Simulation summary

formula & symmetry & system & functional & remark & volume per atom [Å3/atom] \\
\hline
ordered Ga0.625Al0.375P & Amm2 & - & DFT-r2SCAN & - & 20.3 \\
Fe5Ge2 & Ibam & +2% biaxial strain in the (001) plane & DFT-r2SCAN & doubtful: it relaxed to a cell whose proportions differ from the given one's by over 8% & 13.1 \\